ωB97X-D3(BJ) predicts that the protonolysis reaction MoBr4 + (CH3)3CNH2 → Mo((CH3)3CNH)Br3 + HBr in the gas phase has a d(Mo–N) of the new bond in the first product of 1.86 Å, a Mayer's bond order for the new molybdenum-nitrogen bond in the first-listed product of 1.27, a Hirshfeld partial charge on the Mo atom of the first product of 0.54 e, a H-Br distance (new bond, second product) of 1.42 Å and a Mayer bond index for the H-Br bond formed in the second product of 0.99.
ωB97X-D3(BJ) predicts that the gas-phase conversion of Mo(N(CH3)2)4 to Mo(N(CH3)2)3(SiH3) by Si2H6 with elimination of SiH3N(CH3)2 has a distance between the Mo and N atoms of the reacting bond in the first reactant of 1.93 Å, a MBO(Mo–N) for the reacting bond in the first reactant of 0.96, a Hirshfeld stockholder charge of the first reactant's molybdenum atom of 0.64 e, a second-reactant Si-Si bond length for the bond that reacts of 2.33 Å, a bond order (Mayer) of the second reactant's Si-Si bond involved in the reaction of 0.95 and a q_Hirshfeld(Si) at the reaction site in reactant 2 of 0.2 e.
ωB97X-D3(BJ) gives the gas-phase protolysis Mo(N(CH3)2)4 + HI → Mo(N(CH3)2)3I + HN(CH3)2 a distance between the Mo and N atoms of the reacting bond in the first reactant of 1.93 Å, a MBO(Mo–N) for the reacting bond in the first reactant of 0.96, a Hirshfeld stockholder charge of the first reactant's molybdenum atom of 0.64 e, a length of the reacting H–I bond in the second reactant of 1.61 Å and a Mayer bond index for the H-I bond that reacts in the second reactant of 0.99.